Simulation summary

r²SCAN50 predicts that monoclinic BaSrZr2As4O16 (C2/m, #12) (remark: doubtful: it includes the strain energy of another functional's geometry) has a mixing enthalpy with respect to C2/m BaZrAs2O8 and C2/m SrZrAs2O8 of 4.098 meV/atom.